Calculated properties

| Formula | Symmetry | Functional | Result |
|---|---|---|---|
| Sc3HfIn4 | Pmma, #51 | r²SCAN | principal EFG component V_zz at the Hf site 6.84 ×10²¹ V/m²; asymmetry parameter of the electric field gradient at Hf 0.05; absolute value of the nuclear quadrupole coupling constant of hafnium 558 MHz; highest nuclear quadrupole resonance frequency of hafnium 119 MHz |
| IrAuZn | P4/nmm, #129 | r²SCAN | principal EFG component V_zz at the Zn site -2.39 ×10²¹ V/m²; asymmetry parameter of the electric field gradient at Zn 0.00; absolute value of the nuclear quadrupole coupling constant of zinc 7.05 MHz; highest nuclear quadrupole resonance frequency of zinc 2.11 MHz |
| Nb2BSb | P63/mmc, #194 | r²SCAN | principal EFG component V_zz at the Nb site 0.71 ×10²¹ V/m²; asymmetry parameter of the electric field gradient at Nb 0.00; absolute value of the nuclear quadrupole coupling constant of niobium 5.46 MHz; highest nuclear quadrupole resonance frequency of niobium 0.911 MHz; principal EFG component V_zz at the B site -0.01 ×10²¹ V/m²; principal EFG component V_zz at the Sb site -15.5 ×10²¹ V/m² |
| Rb2Sm2US6 | C2/m | r2SCAN+rVV10 | principal EFG component V_zz at the Rb site -4.96 ×10²¹ V/m²; asymmetry parameter of the electric field gradient at Rb 0.10; absolute value of the nuclear quadrupole coupling constant of rubidium 16.0 MHz; highest nuclear quadrupole resonance frequency of rubidium 8.02 MHz |